cubic Cu (#225), suspended (110)-oriented film, 0.76 nm in thickness,, 6-atomic-layer slab, ordered Cl adsorption on the top side at a coverage of 5.5 × 10¹⁴ atoms/cm²
functional: r²SCAN
Cl height above the topmost atom of the film: 1.83 Å
minimum distance between adsorbed Cl and its nearest Cu neighbor: 2.22 Å

cubic Ir (#225), suspended (110)-oriented film, 1.09 nm in thickness,, 8-atomic-layer slab, ordered Cl adsorption on the top side at a coverage of 9.5 × 10¹⁴ atoms/cm²
functional: r²SCAN
remark: magnetic here, unlike the bulk, perhaps spuriously
Cl height above the topmost atom of the film: 2.24 Å
minimum distance between adsorbed Cl and its nearest Ir neighbor: 2.24 Å
shortest distance from adsorbed Cl to Cl: 2.72 Å